Computed values

* fluorinated ($\bar{1}$11) surface of monoclinic HfO$_{2}$ with 18.3 F atoms per nm², Co atom (bonded to 7 C) of intact adsorbed CoCp(CO)2, coverage 0.76 per nm²: r²SCAN+rVV10 (remark: the surface is metastable, as it has a lower form; a bond of the surface opens) length of the shortest cobalt–carbon bond 1.67 Å, max. Co-C bond distance 2.09 Å, height along the surface normal, measured from the adsorbate-free slab's topmost heavy atom 2.3 Å